DFT results

We ran PET-OMat-S (machine-learned potential) on ZrPdNi2Si4 in Pm, monoclinic (+4.5% biaxial strain in (001), no Poisson relaxation) and found that its strain-induced change in total energy is 50.95 meV/atom and its direction-averaged in-plane stress σip (positive for tension) is 11.12 GPa.
We ran PET-OMat-S (machine-learned potential) on LaPrCl6 in P-6, hexagonal (+0.8% (0001) biaxial strain) and found that its strain-induced change in total energy is 0.537 meV/atom and its direction-averaged in-plane stress σip (positive for tension) is 0.334 GPa.
We ran MACE-MPA-0 (machine-learned potential) on Ga3AlAsSb3 in P3m1 (+1% biaxial strain in the (10-10) plane) and found that its strain-induced change in total energy is 1.760 meV/atom and its direction-averaged in-plane stress σip (positive for tension) is 0.981 GPa.
We ran MACE-MPA-0 (machine-learned potential) on Y2Zr3Al3 in Amm2, orthorhombic (-1% (010) biaxial strain) (remark: doubtful: it relaxed to a cell whose proportions differ from the given one's by over 8%) and found that its strain-induced change in total energy is 0.461 meV/atom and its direction-averaged in-plane stress σip (positive for tension) is -0.346 GPa.
When HfTaMoSi6 in P2, monoclinic (+1.2% (100) biaxial strain) is calculated with SevenNet-0 (machine-learned potential), the strain-induced change in total energy is 3.226 meV/atom and the direction-averaged in-plane stress σip (positive for tension) is 2.883 GPa.
When ordered Zr0.5Ti4.5Ge3 in Amm2, orthorhombic (+0.8% (010) biaxial strain) is calculated with PET-OMat-S (machine-learned potential), the strain-induced change in total energy is 1.444 meV/atom and the direction-averaged in-plane stress σip (positive for tension) is 1.715 GPa.
We ran PBEsol on scheelite-type zirconium orthogermanate (ε = +2.25% along [001], all other strain components zero) and found that its strain-induced change in total energy is 4.504 meV/atom and its tension-positive uniaxial stress is 6.518 GPa.
When VNbO4 in Cmmm, orthorhombic (+1.5% biaxial strain in (001), no Poisson relaxation) is calculated with PET-OMat-S (machine-learned potential), the strain-induced change in total energy is 6.133 meV/atom and the direction-averaged in-plane stress σip (positive for tension) is 5.401 GPa.
We ran PBEsol+D3(BJ) on zinc-blende tin monocarbide (+0.8% strain applied along the [110] axis) and found that its strain-induced change in total energy is 0.621 meV/atom and its tension-positive uniaxial stress is 1.823 GPa.
We ran PBEsol on spinel MnRh2O4 (+2.4% (001) biaxial strain) (remark: doubtful) and found that its strain-induced change in total energy is 7.876 meV/atom.
When InTe in P-6m2 (+0.75% biaxial strain in the (0001) plane) is calculated with PET-OMat-S+D3(BJ) (machine-learned potential), the strain-induced change in total energy is 0.808 meV/atom and the direction-averaged in-plane stress σip (positive for tension) is 0.462 GPa.
When ordered Hf0.5Ti0.5O2 in P21212, orthorhombic (under +4.5% shear between [100] and [010]) is calculated with MACE-MPA-0 (machine-learned potential), the strain-induced change in total energy is 7.538 meV/atom and the shearing stress is 4.660 GPa.
When indium trifluoride in Pm-3m, cubic (-2.4% (001) biaxial strain) is calculated with r2SCAN, the strain-induced change in total energy is 19.71 meV/atom and the direction-averaged in-plane stress σip (positive for tension) is -7.254 GPa.
When InGa2PAs2 in P3m1 (+3% uniaxial strain along [11-20]) is calculated with PBE, the strain-induced change in total energy is 5.666 meV/atom and the tension-positive uniaxial stress is 2.469 GPa.
When NaLiNb2O6 in R3 (-1.6% biaxial strain in the (11-20) plane) is calculated with PET-OMAD-S+D3(BJ) (machine-learned potential), the strain-induced change in total energy is 4.286 meV/atom and the direction-averaged in-plane stress σip (positive for tension) is -3.957 GPa.
When platinum (-1.2% (111) biaxial strain) is calculated with PBE (remark: doubtful: it includes the strain energy of another functional's geometry), the strain-induced change in total energy is 18.02 meV/atom.